DFT results

RPBE predicts that Sb4 cluster adsorbed on the bare TiN(111) surface with Ti termination (most stable structure located, not reacted with the substrate) (remark: the same calculation in r2SCAN+rVV10 missed its lab check; the program warned about an electronic state; the slab's magnetism may be an artefact) has a binding energy per atom against isolated adatoms (positive if bound) of 0.03 eV and an energy to detach one atom as an isolated adatom of 0.05 eV.